Calculated properties

formula & symmetry & system & theory & remark & result \\
\hline
amorphous Ga-Zn oxide (Ga:Zn = 1:2) & - & Zn atom (with a share of the trapped electrons; neighbours O at 1.96, 2.04 and 2.10 Å; nearest metal Ga at 2.44 Å; 3.69 Å from the defect) at interstitial H (charge -1; as a hydroxyl; nearest metals Ga at 2.4 Å, Zn at 2.5 Å, Zn at 2.5 Å, Zn at 2.7 Å and Zn at 2.7 Å) & r²SCAN & not checked against measurements; a learned potential made the glass; metals trap two of the electrons, and in HSE06 such forms are almost never as stable as charge +1; includes a lasting rearrangement of the glass; without the cell's charged background, about 0.2 eV higher per unit of positive charge; with the core hole its sign may differ & initial-state Zn 1s binding-energy shift (relative to its element's mean in the defect-free film) 0.79 eV; initial-state Zn 1s binding-energy shift (relative to the same atom without the defect) 1.01 eV \\
amorphous indium gallium zinc oxide with an atomic ratio of In:Ga:Zn = 1:3:2 & - & O atom (bonded to 2 In and 2 Ga; 3.81 Å from the defect) at interstitial H (charge +1; as a hydroxyl; nearest metals Ga at 2.4 Å, Ga at 2.5 Å, Ga at 2.5 Å, Zn at 2.6 Å and In at 3.1 Å) & r²SCAN & such values missed their lab check; a learned potential made the glass & quadrupole coupling C_Q of ¹⁷O 4.38 MHz; field-gradient asymmetry η 0.25 \\
initially clean Mo(110) with 1.2 F atoms added per nm² & - & recoil ejection of F from the surface, outermost F atom with 3 F-Mo bonds to the surface, recoil along the outward surface normal, 0.84 nm² cell, 0 K & r²SCAN & - & mean length of its F-Mo bonds to the surface (before the kick) 2.26 Å; Bader charge of the kicked F (before the kick) -0.72 e; mean Bader charge of the Mo bonded to it (before the kick) 0.14 e \\
amorphous In-Ga oxide (In:Ga = 1:1) & - & O atom (bonded to 2 In and 1 Ga; 1.79 Å from the defect) at interstitial H (charge +1; as a hydroxyl; nearest metals Ga at 2.4 Å, Ga at 2.4 Å, In at 2.8 Å, In at 2.9 Å and Ga at 3.0 Å) & r²SCAN & not checked against measurements; a learned potential made the glass; includes a lasting rearrangement of the glass; without the cell's charged background, about 0.2 eV higher per unit of positive charge; with the core hole its sign may differ & initial-state O 1s binding-energy shift (relative to its element's mean in the defect-free film) 0.00 eV; initial-state O 1s binding-energy shift (relative to the same atom without the defect) 0.50 eV \\
amorphous indium gallium zinc oxide with an atomic ratio of In:Ga:Zn = 2:1:2 & - & O atom (of a hydroxyl; neighbours Zn at 1.99 Å (which has 4 O), Ga at 2.05 Å (6 O), Zn at 2.08 Å (5 O); H at 0.969 Å; 0.97 Å from the defect) at interstitial H (charge +1; as a hydroxyl; nearest metals Zn at 2.3 Å, Ga at 2.5 Å, Zn at 2.5 Å, In at 2.7 Å and Ga at 2.9 Å) & r²SCAN ΔSCF & a learned potential made the glass; without the cell's charged background, about 0.2 eV higher per unit of positive charge & core-level O 1s binding-energy shift (relative to its element's mean in the defect-free film) 1.37 eV \\
MgO2Zn & #26 & Cd-for-Mg substitution, alloy with ordered site occupancies & r²SCAN with HSE06 band edges + a polaron self-interaction correction & may be too deep; the host's gap may be too narrow & transition level above valence band (+1/0) 0.29 eV; transition level below conduction band (+1/0) 3.58 eV \\
monoclinic HfO2 & #14 & S-for-O substitution next to an O vacancy, charge -1, spin 1/2, on the O site with 3 Hf at a mean 2.08 Å and the O site with 3 Hf at a mean 2.08 Å, about C1 symmetry, nucleus: Hf with 7 O at 2.05 to 2.24 Å, 3.49 Å from the atom with the most spin & HSE06 & this charge is never the stable one & net spin on the atom (in its Voronoi cell) 0.011 electrons; net d spin on the atom (in its PAW sphere) 0.011 electrons \\
quartz (O2Si) & #154 & Mg-for-Si substitution next to Li at an interstitial site, charge +1, spin 1, about C2 symmetry, nucleus: Si with 4 O at 1.60 to 1.63 Å, 3.69 Å from the atom with the most spin, mean of 2 alike & DD-PBE0 on HSE06 geometries & the ground state is unsure; the isotropic part lacks core polarization & isotropic ²⁹Si hyperfine coupling a 0.96 MHz; axial ²⁹Si hyperfine coupling b (A∥ = a + 2b) -0.18 MHz \\
AsIn & #216 & [100] tensile test at a constant confining pressure of 4 GPa, other stresses relaxed, stress and strain measured from the hydrostatically compressed state & r²SCAN & - & strain enthalpy (at 15% tensile strain) 108.6 meV/atom; strain enthalpy (at 17.5% tensile strain) 149.3 meV/atom; strain enthalpy (at 20% tensile strain) 196.1 meV/atom \\
bare (111)-oriented aluminum surface & - & surface Al atom (bonded to 7 Al, and to C of the adsorbate; 0.4 Å above the adsorbate-free surface's top heavy atom) beside intact adsorbed hexafluoroacetylacetone (enol), at a coverage of 0.91/nm² & PBEsol ΔSCF on r²SCAN+rVV10 geometries & its lab check passed, but had no case like this & core-level Al 2p3/2 binding energy (from the Fermi level, calibrated to one measured line) 72.79 eV; core-level Al 2p3/2 binding-energy shift (relative to the substrate's own line) 0.15 eV \\
perovskite KTaO3 & - & (110) film at 0% biaxial strain, space group Pm-3m & PBEsol & not checked against measurements & lowest zone-center optical phonon (20-atom cell, no LO-TO splitting) 56 cm-1; highest zone-center optical phonon (20-atom cell, no LO-TO splitting) 920 cm-1 \\
second intermediate in the aqueous cleavage of the Si-Si bond of Si(SiH3)2(OH)-SiH3 (a cluster model of silicon) by NH3 & - & 3 further explicit waters, etchant at 1 mol/L, associative path; at this point: with the bond broken and a new group on the center & ωB97M-V/SMD//B3LYP-D4 & - & Si-Si Wiberg bond order (bond to the leaving group) 0.03; intrinsic atomic orbital charge on the central Si 0.95 e; intrinsic atomic orbital charge on the leaving Si -0.22 e; Si-N Wiberg bond order (new bond) 0.60 \\
corundum (Al2O3) & - & Y-for-Al substitution next to a Zr-for-Al substitution, charge +1, atom: O with 2 Al at 1.87 to 1.88 Å, 1 Zr at 2.12 Å and 1 Y at 2.35 Å, 2.1 Å from the defect & HSE06 ΔSCF on r²SCAN geometries & such values missed their lab check & core-level O 1s binding-energy shift (relative to the perfect crystal) 0.12 eV \\
lone Pt adatom at a square-microfaceted A step on Hf(0001) & - & - & transition-state theory on r²SCAN+rVV10 with PBEsol's prefactor & this method missed its lab check on barriers; the slab's magnetism may be an artefact & rate per path of hopping along the step's foot (25 °C) 0.25 s⁻¹; rate per path of hopping along the step's foot (100 °C) 100 s⁻¹; rate per path of hopping along the step's foot (250 °C) 95000 s⁻¹; rate per path of hopping along the step's foot (400 °C) 4.2e+06 s⁻¹ \\
Al7BN8 & #8 & Mo at an interstitial site, alloy with ordered site occupancies & G0W0 from r²SCAN + r²SCAN relaxation energies & a lower state may be missing; less sure for a partly filled d or f shell; an unsure finite-size correction; the host's gap may be too narrow; not converged with the cell's size; not checked against measurements & transition level above valence band (+5/+3) 1.23 eV \\
outward migration of fluorine at the Ni/Si-terminated (111) surface of NiSi & - & b < a < c setting, least strongly bound F of an adlayer of 10.4 nm⁻² (8/cell), others kept on the surface, most stable subsurface site (≤ 2.15 Å deep) → most stable surface site & RPBE on rescaled rev-vdW-DF2 geometries & not checked against measurements; metastable, as a structure with another adatom moved lies lower; the saddle leads to a state with another adatom moved & overall barrier (without zero-point energy) 0.17 eV \\
CH3CH(a) → CH2CH(a) + H(a) on the Al-terminated (100) face of NiAl & - & - & rev-vdW-DF2 & not checked against measurements & reaction energy (each species adsorbed separately) -0.12 eV \\
MoP & P-6m2 & Fe migration by the interstitial mechanism & PBEsol on r²SCAN geometries & not checked against measurements & migration barrier (along [001]) 1.69 eV; migration barrier (in all three dimensions) 3.09 eV; solution energy at the highest saddle (against bulk Fe) 4.66 eV \\
SiH3SiH2 adsorbed on Si-terminated NbSi2(10-12) precovered with 9.1 Cl per nm² & - & supercell area of 1.53 nm² & optB88-vdW//rev-vdW-DF2 & the same calculation in rev-vdW-DF2 missed its lab check on clean surfaces; the surface itself rearranges; the layer rearranges into a higher form than its reference, and a lower one may exist; an adsorbed state may be short-lived; the layer has a lower arrangement that the search missed; the search may have missed a lower arrangement of the layer; may include a further rebuilding of the surface & formation energy (against SiH4(g) and H2(g)) 0.11 eV \\
gaseous GeS2 & - & name: germanium disulfide & binary-encounter-Bethe (BEB) theory on G0W0 levels//ωB97X-D3(BJ) & not checked against measurements & total electron-impact ionization cross section at 12 eV 0.811 Å²; total electron-impact ionization cross section at 15 eV 2.84 Å²; total electron-impact ionization cross section at 20 eV 5.70 Å²; total electron-impact ionization cross section at 30 eV 9.08 Å²; total electron-impact ionization cross section at 50 eV 11.1 Å²; total electron-impact ionization cross section at 70 eV 11.0 Å² \\
solid Cu4(C6H6F9O3P)4(O2CCF3)4 (C6H6F9O3P has SMILES FC(F)(F)COP(OCC(F)(F)F)OCC(F)(F)F) & - & molecular crystal in C2/c with Z = 2 in the primitive cell, ordered approximant of a disordered structure & rev-vdW-DF2 & - & density 2.050 g/cm³; lattice constant along the unique axis 10.304 Å \\
reaction of BCl3 with (CH3)3CNH2 to form BCl2NHC(CH3)3 and HCl in the gas phase & - & - & transition-state theory with Eckart tunneling on PW6B95-D3(BJ)//ωB97X-D3(BJ) & the same calculation in ωB97M-V missed its lab check on rates & log10 of the rate constant in cm³ molecule⁻¹ s⁻¹ (100 °C, high-pressure limit) -16.0; log10 of the rate constant in cm³ molecule⁻¹ s⁻¹ (200 °C, high-pressure limit) -15.7; log10 of the rate constant in cm³ molecule⁻¹ s⁻¹ (300 °C, high-pressure limit) -15.6; log10 of the rate constant in cm³ molecule⁻¹ s⁻¹ (400 °C, high-pressure limit) -15.4 \\
fluorinated wurtzite ZnO(10-10), with 11.9 F per nm² & - & band of the symmetric Zn-F stretch of F bonded to two Zn (4 modes per cell), 1.3 nm² surface cell & PBEsol & not checked against measurements; rough, from few k-points & infrared intensity (per cell, summed over both in-plane directions) 96 km/mol \\
interstitial O beneath the Si-terminated (10-11) surface of hexagonal MoSi2 & - & adsorbate density 5.6 O nm⁻² (4/cell), lowest-energy position of the weakest-bound atom for depths from 2.15 to 4.3 Å, remaining adsorbates on the surface & rev-vdW-DF2 & this method missed its lab check on pure metals & energy relative to O on the surface 3.19 eV \\